Calculated properties

vacancy-compensated La-doped Pca2₁ Hf0.5Zr0.5O2, La on 6.25% of cation sites and vacancies on 1.56% of O sites, (111) film at -2% biaxial strain, one quasi-random Hf15Zr15La2O63 cell, uniform polarization reversal with oxygen crossing the cation planes, through Pbcm by HSE06 on r2SCAN+rVV10 geometries => calculated Eg (at the transition state) 4.97 eV
a free-standing (101) film of 4 cation layers cut from rutile (P42/mnm) SnO2, bare by LDA on r2SCAN+rVV10 geometries (remark: not checked against measurements) => surface energy per unit area (mean of both faces) 1.79 J/m², formation energy from the bulk rutile polymorph (P42/mnm) 760.8 meV per cation, absolute electrostatic potential energy difference between the vacuum regions on either side of the slab 0.00 eV
a-InGaZnO4, O atom (bonded to 2 In and 2 Ga; 3.70 Å from the defect) at an O vacancy holding one H (charge +1; as H on metal; the missing O was bonded to 1 In, 2 Ga and 1 Zn; nearest metals Zn at 2.0 Å, Ga at 2.2 Å, In at 2.3 Å, Zn at 3.3 Å and Ga at 3.4 Å) by LAK on r2SCAN geometries (remark: such values missed their lab check; a learned potential made the glass; includes a lasting rearrangement of the glass) => C_Q(¹⁷O) -1.55 MHz
wz-AlN with a cation-site Sc concentration of 33.3%, (0001) film at +2% biaxial strain, one quasi-random Al32Sc16N48 cell by DFT-LDA (remark: not checked against measurements) => ε11^S (static, ⊥ c) 10.06, static dielectric tensor component ε33 at fixed strain 16.45
isolated neutral Na–Zn atom pair, lowest electronic state found, relative to the separate atoms by scalar-relativistic MP2 (remark: not checked against measurements) => pair potential V(r) at r = 1 Å 54.21 eV, pair potential V(r) at r = 1.1 Å 34.50 eV, pair potential V(r) at r = 1.2 Å 22.79 eV, pair potential V(r) at r = 1.3 Å 15.65 eV, pair potential V(r) at r = 1.4 Å 11.11 eV, pair potential V(r) at r = 1.5 Å 8.084 eV
monoclinic HfO2 (P21/c), interstitial H next to interstitial H, net spin 1 μB at charge -1 and 0 μB at charge -2, in a metastable form at charge -1 by DD-r2SCAN + one-dimensional multiphonon theory with HSE06 coupling (remark: one charge is never the lowest (negative U); it has rearranged away from the named sites; the pair isn't bound at some charges; the carrier changes its orbital on the way; the host also self-traps holes; from an extrapolated curve; other routes probably dominate; depends on where the coupling is taken; such values missed their lab check badly, and real capture can be far faster) => direct NMP hole capture cross section, 300 K, charge state -2 1e-17 cm²
aqueous-phase reaction of H2O with Si(OH)3-SiH3 (Si cluster model) that breaks the Si-Si bond, 3 further explicit waters, in pure water, associative path by B3LYP-D4/C-PCM (remark: this method missed its lab check) => free-energy increase ΔG at 25 °C between the two states identified by ωB97M-V as setting the barrier 107.5 kJ mol⁻¹
amorphous SiO2 slab bearing 4.1 surface Si-CH3 groups per nm², reaction RuO4 → RuO4 (which only trades O with the surface, and is left with no bond to it), 1.45 nm² cell by ωB97M-V//r2SCAN+rVV10 (remark: r2SCAN+rVV10 missed its lab check on barriers; a lower path may exist; a lower, reacted state exists; its electronic state is in doubt; may include the release of crowding strain; one patch of a glass that a learned potential made; the saddle may be that of another motion; the slab may have a lower form) => ETS − EIS, with the adsorbed state as initial state (IS) 2.65 eV
electron-attachment-induced cleavage of vapor-phase SiHCl2 into neutral SiHCl and the atomic chlorine anion by B2GP-PLYP-D3(BJ)//ωB97X-D3(BJ) (remark: not checked against measurements) => 0 K thermochemical threshold energy -0.14 eV
gas-phase ion-pair formation e⁻ + MoCpMe(CO) → MoCpMe⁻ + CO⁺ + e⁻ by ωB97M-V//ωB97X-D3(BJ) (remark: not checked against measurements; a ground state's spin is unsure) => 0 K thermochemical threshold energy 15.17 eV
diamond cubic elemental silicon, H_{i}–Au_{Si} complex, charge 0, spin 1, about Cs symmetry, nucleus: Si with 4 Si at 2.36 Å, 5.97 Å from the atom with the most spin, mean of 2 alike by HSE (remark: the ground state is unsure) => spin density integrated over the atom's Voronoi cell 0.034 electrons, Ns↑ − Ns↓ in the atom's PAW sphere 0.003 electrons, spin-up minus spin-down p occupation in the atom's PAW sphere 0.014 electrons, d-projected spin magnetization within the atom's PAW sphere 0.001 electrons
fluorine-terminated bixbyite-type In2O3(111) with a F surface density of 3.4 nm⁻², reaction In(acac)* + 2 F* → In vacancy + InF2(acac)(g) at a top In atom (originally bonded to 3 O and 3 F), 1.78 nm² cell by RPBE//r2SCAN+rVV10 (remark: not checked against measurements; a state may be metastable) => etch product desorption energy 2.51 eV
amorphous mixed oxide of indium, gallium and zinc in the atomic proportions 2:1:1, O atom (bonded to 2 In and 2 Zn; 3.73 Å from the defect) at an O vacancy (charge 0; the missing O was bonded to 3 In and 1 Zn; nearest metals In at 1.8 Å, In at 2.0 Å, Zn at 2.1 Å, In at 2.6 Å and Ga at 3.3 Å) by r²SCAN (remark: such values missed their lab check; a learned potential made the glass) => C_Q(¹⁷O) -1.62 MHz, ηQ 0.51
single Li atom on freestanding graphene containing a C monovacancy at 6% biaxial tension by rev-vdW-DF2 on r2SCAN+rVV10 geometries (remark: the same calculation in r2SCAN+rVV10 missed its lab check) => binding energy at the most stable site, relative to the free atom (positive = bound) 3.44 eV, saddle-point energy for permeation relative to the free atom -2.27 eV, energy at the global minimum site vs. adatom on the pristine sheet -1.61 eV, transition-state energy of through-layer migration, adatom on the pristine layer as reference -0.44 eV
surface reaction Mo(NH2)F6(ads) → Mo(NH2)F5(ads) + F(ads) on the Mo/N-terminated (001) plane of β-Mo2N by harmonic transition-state theory on optB88-vdW//rev-vdW-DF2 (remark: the same calculation in rev-vdW-DF2 missed its lab check on barriers; the program warned about an electronic state) => log10(k1/s⁻¹), forward step, T = 200 °C 12.5, log10(k1/s⁻¹), forward step, T = 300 °C 12.7, log10(k1/s⁻¹), forward step, T = 400 °C 12.8, log₁₀(k_−1/s⁻¹), reverse step, per site with θ = 1 for each reacting adsorbate, T = 300 °C 3.4
vacuum-separated ZrO2 (100) slab containing 6 cation layers and constructed from the monoclinic structure (space group P21/c), at +3% biaxial strain, bare by one-shot HSE06 on r2SCAN+rVV10 orbitals and geometries (remark: this method missed its lab check; the k-mesh can miss a band edge) => ionization energy from the bulk VBM averaged over both surfaces 8.49 eV
gas-phase reaction AlCl2(OEt) → AlHCl2 + MeCHO by ωB97M-V//PBE0-D3(BJ) (remark: not checked against measurements) => 298 K reaction enthalpy 188.5 kJ mol⁻¹, Gibbs free energy of reaction at 298 K and 1 bar 142 kJ mol⁻¹, Gibbs free energy of reaction at 500 K and 1 bar 108 kJ mol⁻¹, Gibbs free energy of reaction at 700 K and 1 bar 73 kJ mol⁻¹
aqueous H2O + Zr(OH)3(NHZr(OH)3) reaction that gives Zr(OH)3(NH2) + Zr(OH)4, undissociated molecules at 1 mol/L in pure water, no explicit solvent by LC-ωPBE-D3(BJ)/SMD//B3LYP-D4 (remark: checked against only a few measurements) => change in Gibbs energy on reaction at 25 °C -73.9 kJ mol⁻¹
interstitial H near the interface of HfO2 on In-terminated InP(001), 0.1 Å into the amorphous HfO2 from interface 2, the lower cation-terminated (001) face of InP against HfO2, bonded to 1 O at charge +1, bonded to 1 O at charge -1 by TASK (remark: one site in one model; one charge is only metastable; the H stays a proton, with its electrons on the stack's own atoms; the same calculation in HSE06 missed its lab check) => +1/0 trap level above the InP valence band edge 1.87 eV
gas-phase reaction Zr(MeCp)(NEt2)3 → Zr(MeCp)(NEt2)2 + NEt2 by a collision-limit estimate on r2SCAN-D4//PBE0-D3(BJ) (remark: not checked against measurements) => common logarithm of an upper bound on the high-pressure-limit rate constant in s⁻¹ at 200 °C -13.6, common logarithm of an upper bound on the high-pressure-limit rate constant in s⁻¹ at 300 °C -7.6, common logarithm of an upper bound on the high-pressure-limit rate constant in s⁻¹ at 400 °C -3.4
polar o-Hf0.5Zr0.5O2 co-doped on the cation sublattice with Gd (6.25%) and Ta (6.25%), stress-free, one quasi-random Hf14Zr14Gd2Ta2O64 cell, uniform polarization reversal with oxygen crossing the cation planes, through Pbcm by r2SCAN+rVV10 => average displacement of the anions with respect to the cations 0.696 Å, path-averaged effective charge of an anion -2.03 e
a-In-Ga-O (In:Ga = 2:1) containing an O_i defect, at a site where it rests at charge 0 as a peroxide ion, with O bonded to Ga at 2.02 Å, Ga at 2.02 Å, In at 2.30 Å, and O bonded to In at 2.20 Å, In at 2.21 Å by HSE06 (relaxed in HSE06) (remark: a learned potential made the glass; not checked against measurements, and a related check on crystals missed; the RPA puts such levels lower in energy; one site in one model) => Ec − ε(0/2−) 0.76 eV
amorphous In-Zn mixed oxide with a molar In-to-Zn ratio of 5:1, O atom (bonded to 4 In; 2.67 Å from the defect) at interstitial H (charge -1; as H on metal; nearest metals In at 2.0 Å, In at 2.0 Å, In at 2.7 Å, In at 3.1 Å and In at 3.2 Å) by HSE06 on r2SCAN geometries (remark: such values missed their lab check; a learned potential made the glass; usually not the lowest form at this charge; includes a lasting rearrangement of the glass) => C_Q(¹⁷O) 3.30 MHz
RhAl (rhodium aluminide) (#221), in shear on (112) along [-1-11], other stresses relaxed by r²SCAN => strain perpendicular to the slip plane at a shear strain of 1.4% 0.0 %, strain perpendicular to the slip plane at a shear strain of 3.5% 0.3 %, strain perpendicular to the slip plane at a shear strain of 7% 1.1 %, strain perpendicular to the slip plane at a shear strain of 10.5% 1.9 %, strain perpendicular to the slip plane at a shear strain of 14% 2.5 %, strain perpendicular to the slip plane at a shear strain of 17.5% 3.1 %
O3 adsorbed at the bare (010) face of α-MoO3, coverage 0.77 per nm², intact by r2SCAN+rVV10 => adsorption energy (negative if bound) -0.26 eV
interstitial H near the a-Hf0.5Zr0.5O2/a-SiO2 interface, 4.5 Å into the amorphous Hf0.5Zr0.5O2 from interface 1, bonded to 1 O at charge +2, bonded to 1 Hf + 1 Zr at charge -2 by r²SCAN (remark: one site in one model; a metastable level in HSE06; the H stays a proton, with its electrons on the stack's own atoms; its depth differs with its charge; the same calculation in HSE06 missed its lab check) => thermodynamic transition level ε(0/-1) relative to the valence band maximum of amorphous Hf0.5Zr0.5O2 1.75 eV
Si3Ge (P-4m2) with Al on 2.08% of the Ge sites (2.5×10²⁰ cm⁻³), ordered alloy, periodic array of neutral dopants, at the undoped r2SCAN lattice, site symmetry -42m by r²SCAN (remark: not checked against measurements) => mean radius R1 of the first coordination shell of Al 2.417 Å, Al offset from the regular lattice position 0.00 Å, ⟨dNN⟩ of the replaced atom in the pure host 2.396 Å
zero-bias MIM junction of FE Hf0.5Zr0.5O2(001) (Pca2_1) with W(110) on both sides, 8 cation planes thick, ordered alloy, bcc W strained to fit the film, abrupt single-domain model, polarization counted from cubic fluorite, with 1/2 O added and 1/2 H added for each outermost cation at its top interface, polarized toward the top interface, planes counted from the interface that the polarization points away from by r2SCAN+rVV10 (remark: not checked against measurements) => local density of states at the Fermi energy in cation plane 7 0.0050 per eV per cation, local density of states at the Fermi energy in cation plane 8 0.071 per eV per cation
gas-phase ion-pair formation e⁻ + YHEt2 → YEt2⁺ + H⁻ + e⁻ by B2GP-PLYP-D3(BJ)//ωB97X-D3(BJ) (remark: not checked against measurements) => 0 K thermochemical threshold energy 7.66 eV
a-Al2O3 surface, no adsorbates, reaction Al(CF3COO)2* + CF3COOH(g) → Al(CF3COO)3* + H* (on O) at a top Al atom (originally bonded to 3 O), 1.11 nm² cell by ωB97M-V//r2SCAN+rVV10 (remark: not checked against measurements; crowded by its periodic images; one patch of a glass that a learned potential made) => energy change on ligand uptake -1.87 eV
electron-induced loss of a singly charged iodine cation from gas-phase SiF2ClI leaving neutral SiF2Cl and 2 free electrons by PBE0-D3(BJ)//ωB97X-D3(BJ) (remark: not checked against measurements) => 0 K thermochemical threshold energy 13.61 eV
gaseous Hf(C5H5)2(CH6B)2 (CH6B has SMILES [BH3-]C), from the crystal with space group Pna21, 4 formula units per primitive cell, hypothetical packing copied from the Zr analogue by rev-vdW-DF2 => dipole moment μ 4.75 D, mean distance between bonded hafnium and carbon atoms 2.508 Å, mean distance between bonded hafnium and boron atoms 2.549 Å